DFT results

PBEsol+DMFT predicts that Ag on the Ni site in alpha-K$_{3}$NiO$_{2}$ (1 out of 4) has a maximum long-time d-shell magnetic moment in the paramagnetic phase of 1.043 μ_B and a maximum equal-time d-shell moment of 1.192 μ_B. PBEsol+DMFT gives a neutral Ni-site vacancy (next to 8 Ni and 4 Sb) in Co1 Ni6 Sb1 in P4/mmm, No. 123 (32-atom simulation cell) a maximum long-time d-shell magnetic moment in the paramagnetic phase of 1.458 μ_B and a maximum equal-time d-shell moment of 1.809 μ_B.